Computed values

Compound & Case & Functional & Remark & Electric quadrupole coupling constant C_Q of the O-17 nucleus [MHz] \\
\hline
low-density amorphous structure of InGaZnO$_4$ at 5.24 grams per cubic centimetre & O atom (bonded to 4 In; 3.55 Å from the defect) at an O vacancy holding one H (charge -1; as H on metal; the missing O was bonded to 2 In and 1 Zn; nearest metals In at 1.6 Å, In at 1.8 Å, Zn at 2.2 Å, Zn at 2.6 Å and In at 3.4 Å) & LAK on r2SCAN geometries & such values missed their lab check; a learned potential made the glass; metals trap two of the electrons, and in HSE06 such forms are almost never as stable as charge +1 & 2.38 \\